Within SevenNet-0 (machine-learned potential), C1 Ti1 Zr2 in P6̄m2 is found to have a lowest optical phonon at the zone centre (negative if imaginary) of 27.25 cm⁻¹.

Within r²SCAN, La1 Pd4 Zn1 in Cmmm (-3% biaxial strain in the (100) plane) is found to have a lowest optical phonon at the zone centre (negative if imaginary) of 59.39 cm⁻¹.

Within DFT-LDA, S1 Se1 Zr1 in P2₁/m (+1.5% biaxial strain in the (100) plane) is found to have a lowest optical phonon at the zone centre (negative if imaginary) of 67.16 cm⁻¹.

MgRuGa in Pmmm was studied in vdW-DF-C09, where its lowest optical phonon at the zone centre (negative if imaginary) equals 142.7 cm⁻¹.

CuAgSn8 in C222 was studied in MACE-MPA-0 (machine-learned potential), where its lowest optical phonon at the zone centre (negative if imaginary) equals 15.43 cm⁻¹.

Within r²SCAN, TaWGeSi3 in P4mm (+1.6% biaxial strain in the (100) plane, other dimensions held) is found to have a lowest optical phonon at the zone centre (negative if imaginary) of 132.4 cm⁻¹.

Within GGA-PBEsol, LaRhAs in I41md is found to have a lowest optical phonon at the zone centre (negative if imaginary) of 65.18 cm⁻¹.

Within PET-OMat-S (machine-learned potential), B2 RhAl in Pm-3m (-1% uniaxial strain along [110]) is found to have a lowest optical phonon at the zone centre (negative if imaginary) of 266.3 cm⁻¹.

Co3 Ta4 in P6/mmm was studied in PET-OMat-S (machine-learned potential), where its lowest optical phonon at the zone centre (negative if imaginary) equals 75.34 cm⁻¹.

Within PET-OMat-S (machine-learned potential), Hf2 Nb1 Sb1 in P4/mmm is found to have a lowest optical phonon at the zone centre (negative if imaginary) of 94.20 cm⁻¹.

Within PET-OMat-S (machine-learned potential), LaAg3Zn in Cm is found to have a lowest optical phonon at the zone centre (negative if imaginary) of 36.50 cm⁻¹.

ordered FrNaTe₀.₇₅Se₀.₂₅ in I4mm was studied in PET-MAD-S 1.6 (machine-learned potential), where its lowest optical phonon at the zone centre (negative if imaginary) equals 21.95 cm⁻¹.

ZrSHCl in R3m (-2.4% uniaxial strain along [1-100]) was studied in PET-OMat-S+D3(BJ) (machine-learned potential), where its lowest optical phonon at the zone centre (negative if imaginary) equals 184.4 cm⁻¹.

Al3 Pd1 Rh2 in P4/mmm was studied in GGA-PBEsol, where its lowest optical phonon at the zone centre (negative if imaginary) equals 94.04 cm⁻¹, its resistivity from phonons at 300 K (in the basal plane) equals 13.16 μΩ cm, its resistivity from phonons at 300 K (along c) equals 6.673 μΩ cm, its electron-phonon coupling constant λ equals 0.298 and its electrons' mean free path at 300 K equals 21.00 nm.

Experimentally, unstrained AgGaS2 (chalcopyrite, I-42d) has an electronic permittivity of 5.7 and a refractive index of 2.4 (mid-infrared). Within N12, tetragonal silver thiogallate (+1.5% uniaxial strain along [001]) is found to have a lowest optical phonon at the zone centre (negative if imaginary) of 43.65 cm⁻¹, a mean electronic relative permittivity of 6.370 and a long-wavelength refractive index (mean over directions) of 2.524.

Within HSE, Be1 Hg2 Se5 Zn2 in I4̄m2 (-1.2% uniaxial strain along [100]) is found to have a lowest optical phonon at the zone centre (negative if imaginary) of 26.38 cm⁻¹.

tetradymite-type Bi2Te2Se in R-3m (-3% uniaxial strain along [1-100]) was studied in DFT-LDA, where its lowest optical phonon at the zone centre (negative if imaginary) equals 42.20 cm⁻¹.

Within CHGNet 0.3.0 (machine-learned potential), Co1 Pd3 in P4/mmm (+2% biaxial strain in the (001) plane) is found to have a lowest optical phonon at the zone centre (negative if imaginary) of 73.01 cm⁻¹.

Within PBEsol+D3, Li1 Na1 O4 Se1 in I4̄ is found to have a lowest optical phonon at the zone centre (negative if imaginary) of 112.7 cm⁻¹.

Within HSE06+D3(BJ), Cu2SnSiO6 in Pmm2 (remark: not the ground state) is found to have a lowest optical phonon at the zone centre (negative if imaginary) of 33.35 cm⁻¹.

SiBr₃ (hexabromodisilane) in R3̄ (at 4 GPa) was studied in r²SCAN+D3(BJ), where its lowest optical phonon at the zone centre (negative if imaginary) equals 46.15 cm⁻¹.

Within MACE-MPA-0+D3(BJ) (machine-learned potential), CuMn2InS4 in I-42m (on the lattice of CuMn2InSe4) is found to have a lowest optical phonon at the zone centre (negative if imaginary) of 67.42 cm⁻¹.

Within HSE, Sn1 V1 Zr1 in I4/mmm is found to have a lowest optical phonon at the zone centre (negative if imaginary) of 94.96 cm⁻¹.

Ag2 Bi1 In1 in Pm (at 8 GPa) was studied in GGA-PBEsol, where its lowest optical phonon at the zone centre (negative if imaginary) equals 59.34 cm⁻¹.